Computed values

r²SCAN gives PdAg (No. 123) ((3+3) SL) a ρph(300 K) in the ab plane of 8.508 μΩ·cm, a phonon-limited resistivity along the c axis at 300 K of 10.36 μΩ·cm, an electron-phonon coupling constant λ of 0.356 and a mean free path le of conduction electrons at 300 K of 16.75 nm.